Calculated properties

r²SCAN gives a nanosheet of ordered In0.5Ga0.5Te (remark: doubtful) a conduction band minimum below the vacuum level of 4.02 eV.
LDA predicts that a nanosheet of CGT (in-plane εxx = εyy = -1.2%) has a conduction band minimum below the vacuum level of 4.90 eV.
PW91 gives a nanosheet of ordered WS0.5Se1.5 (+3% in-plane uniaxial strain perpendicular to the shortest lattice vector, other dimensions fixed) (remark: doubtful) a conduction band minimum below the vacuum level of 3.83 eV.
PBE gives a nanosheet of ordered GeS0.25Se0.25Te0.5 (in-plane εxx = εyy = +3%) (remark: doubtful) a conduction band minimum below the vacuum level of 3.98 eV.
HSE03 predicts that a nanosheet of Cl6CoIr has a conduction band minimum below the vacuum level of 5.08 eV.
vdW-DF-cx predicts that a nanosheet of S6Ti2Zr has a conduction band minimum below the vacuum level of 5.75 eV.
HSEsol gives a sheet of HfO2 a conduction band minimum below the vacuum level of 2.61 eV.
HSE06@PBE predicts that a nanosheet of Al5InSe3Te3 (in-plane εxx = εyy = +2%) (remark: doubtful) has a conduction band minimum below the vacuum level of 3.56 eV.
PBEsol gives a nanosheet of tin diiodide a conduction band minimum below the vacuum level of 3.88 eV.
HSE06 predicts that a nanosheet of cadmium(II) oxide (in the unit cell of SnO) has a conduction band minimum below the vacuum level of 4.80 eV.
r²SCAN predicts that a sheet of Bi2Te3 has a conduction band minimum below the vacuum level of 4.42 eV.
LDA predicts that a nanosheet of chromium disulfide has a conduction band minimum below the vacuum level of 5.15 eV.
PBEsol predicts that a nanosheet of ordered SnS0.5Se0.5 (in the unit cell of Ge2SSe) has a conduction band minimum below the vacuum level of 3.23 eV.
WC gives a nanosheet of indium(II) sulfide (uniaxial strain εxx = +4.5%, x ∥ shortest lattice vector) a conduction band minimum below the vacuum level of 4.69 eV.
HSEsol predicts that a nanosheet of Bi5SbTe9 (in-plane εxx = εyy = -0.5%) has a conduction band minimum below the vacuum level of 4.31 eV.
PBEsol gives a nanosheet of hafnium disulphide a conduction band minimum below the vacuum level of 5.18 eV.